Simulation summary

- polar o-phase (Pca21) HfO₂ (001) layer between two grounded Ni-terminated NiSi₂ (001) contacts, 8 cation planes thick, fluorite-type NiSi2 strained to fit the film, abrupt single-domain model, polarization counted from cubic fluorite, at the interface that the polarization points toward: r2SCAN+rVV10 (remark: not checked against measurements; the electrode is strained by up to 6.7%) number of contacts per unit area between film O and electrode Ni atoms 7.6 per nm², closest O(film)···Ni(electrode) contact 1.93 Å, mean contact distance between the film's oxygen and the electrode's nickel atoms 1.93 Å, number of contacts per unit area between film Hf and electrode Ni atoms 30.6 per nm², closest Hf(film)···Ni(electrode) contact 2.94 Å, mean contact distance between the film's hafnium and the electrode's nickel atoms 3.15 Å
- a shorted capacitor of tetragonal (P4mm) PbZr0.5Ti0.5O3 (001) between NiO2-ended LaNiO3(001) electrodes, 17 cation planes thick, ending in PbO, ordered alloy, cubic perovskite LaNiO3 strained to fit the film, abrupt single-domain model, at the interface that the polarization points away from: r2SCAN+rVV10 (remark: not checked against measurements; the electrode is strained by up to 5.1%) number of contacts per unit area between film O and electrode Ni atoms 6.3 per nm², closest O(film)···Ni(electrode) contact 1.75 Å, mean contact distance between the film's oxygen and the electrode's nickel atoms 1.77 Å, number of contacts per unit area between film Pb and electrode La atoms 6.3 per nm², closest Pb(film)···La(electrode) contact 3.84 Å, mean contact distance between the film's lead and the electrode's lanthanum atoms 3.84 Å
- tetragonal KNbO₃(001) film (space group P4mm) between two short-circuited NiO₂-terminated LaNiO₃(001) electrodes, 17 cation planes thick, ending in KO, cubic perovskite LaNiO3 strained to fit the film, abrupt single-domain model, at the interface that the polarization points away from: r2SCAN+rVV10 (remark: not checked against measurements) number of contacts per unit area between film O and electrode Ni atoms 6.3 per nm², closest O(film)···Ni(electrode) contact 1.78 Å, mean contact distance between the film's oxygen and the electrode's nickel atoms 1.78 Å, number of contacts per unit area between film K and electrode O atoms 25.4 per nm², closest K(film)···O(electrode) contact 2.85 Å, mean contact distance between the film's potassium and the electrode's oxygen atoms 2.85 Å
- tetragonal BaTiO₃(001) film (space group P4mm) between two short-circuited NiO₂-terminated LaNiO₃(001) electrodes, 17 cation planes thick, ending in BaO, cubic perovskite LaNiO3 strained to fit the film, abrupt single-domain model, at the interface that the polarization points away from: r2SCAN+rVV10 (remark: not checked against measurements) number of contacts per unit area between film O and electrode Ni atoms 6.4 per nm², closest O(film)···Ni(electrode) contact 1.83 Å, mean contact distance between the film's oxygen and the electrode's nickel atoms 1.83 Å, number of contacts per unit area between film Ba and electrode O atoms 25.4 per nm², closest Ba(film)···O(electrode) contact 2.88 Å, mean contact distance between the film's barium and the electrode's oxygen atoms 2.88 Å
- zero-bias (short-circuit) FE-HfO₂(001) (Pca2_1) capacitor with two NiO₂-terminated LaNiO₃(001) contacts, 8 cation planes thick, cubic perovskite LaNiO3 strained to fit the film, abrupt single-domain model, polarization counted from cubic fluorite, at the interface that the polarization points toward: r2SCAN+rVV10 (remark: not checked against measurements; the electrode is strained by up to 6.6%; an electrode reconstructed) number of contacts per unit area between film O and electrode Ni atoms 7.6 per nm², closest O(film)···Ni(electrode) contact 1.85 Å, mean contact distance between the film's oxygen and the electrode's nickel atoms 1.85 Å, number of contacts per unit area between film Hf and electrode O atoms 22.9 per nm², closest Hf(film)···O(electrode) contact 2.25 Å, mean contact distance between the film's hafnium and the electrode's oxygen atoms 2.33 Å
- metal-ferroelectric-metal stack of (001)-oriented Pca2_1 Hf₀.₅Zr₀.₅O₂ and Ni(001) electrodes at zero bias, 8 cation planes thick, ordered alloy, fcc Ni strained to fit the film, abrupt single-domain model, polarization counted from cubic fluorite, at the interface that the polarization points away from: r2SCAN+rVV10 (remark: not checked against measurements) number of contacts per unit area between film O and electrode Ni atoms 15.1 per nm², closest O(film)···Ni(electrode) contact 1.87 Å, mean contact distance between the film's oxygen and the electrode's nickel atoms 1.96 Å, number of contacts per unit area between film Hf and electrode Ni atoms 9.5 per nm², closest Hf(film)···Ni(electrode) contact 2.75 Å, mean contact distance between the film's hafnium and the electrode's nickel atoms 3.15 Å